LaYNb2O8 in C2, Ti substituting for Nb (site 2 of 2), 1 in 4
functional: r2SCAN meta-GGA
net spin moment of the cell: 1 μB
largest spin moment on one atom: 0.152 μB

ScGa3Al2N6 in Cm, neutral Ga vacancy (site 3 of 3), 36-atom cell
functional: r2SCAN meta-GGA
net spin moment of the cell: 3.001 μB
largest spin moment on one atom: 0.563 μB

β-BaFe₂S₄, neutral Ba self-interstitial, 28-atom simulation cell
functional: WC
net spin moment of the cell: 0.000 μB
largest spin moment on one atom: 2.617 μB

wurtzite AlAs in P63mc, Sn substituting for As, 1 in 18
functional: PBE+D3(BJ)
remark: doubtful
net spin moment of the cell: 0.491 μB
largest spin moment on one atom: 0.142 μB

barium chloride (BaCl₂) in Pnma, neutral Cl-site vacancy (3-fold site), 24-atom simulation cell
functional: PBE+D3
net spin moment of the cell: 1 μB
largest spin moment on one atom: 0.179 μB

In3GaAs2Sb2 in R3m, neutral As-on-In antisite (next to 3 As and 1 Sb), 32-atom cell
functional: GGA-PBE
remark: doubtful
net spin moment of the cell: 0.126 μB
largest spin moment on one atom: 0.013 μB

Si₂CSn in R3m, neutral Sn-site vacancy, 28-atom simulation cell
functional: DFT-LDA
remark: doubtful: the moment doesn't fit the electron count, so bands are partly filled on this k-mesh
net spin moment of the cell: 0.566 μB
largest spin moment on one atom: 0.053 μB

ordered Ge₁.₅Si₁.₅N₄ in P-6, In incorporated on the Ge sublattice, 1 out of 6
functional: GGA-PBEsol
remark: doubtful: the moment doesn't fit the electron count, so bands are partly filled on this k-mesh
net spin moment of the cell: 0.669 μB
largest spin moment on one atom: 0.194 μB

tetragonal lead titanate in P4mm, N incorporated on the O sublattice (1-fold site), doped with 8.33% nitrogen
functional: HSE06 hybrid DFT
remark: doubtful
net spin moment of the cell: 0.000 μB
largest spin moment on one atom: 0.002 μB

CaCdC₂O₆ in R-3, B incorporated on the C sublattice, 1 out of 8
functional: vdW-DF-cx
net spin moment of the cell: 0.999 μB
largest spin moment on one atom: 0.203 μB

ordered In₀.₅Ga₀.₅Se in P-3m1, Fe incorporated on the Ga sublattice, -1.2% equibiaxial strain parallel to (0001), Fe doping level 25%
functional: PBE+D3(BJ)
remark: doubtful: the moment doesn't fit the electron count, so bands are partly filled on this k-mesh
net spin moment of the cell: 1.969 μB
largest spin moment on one atom: 1.707 μB

SrSiN₂ in P2₁/c, neutral Si-site vacancy, 32-atom simulation cell
functional: GGA-PBEsol
net spin moment of the cell: 3.953 μB
largest spin moment on one atom: 0.508 μB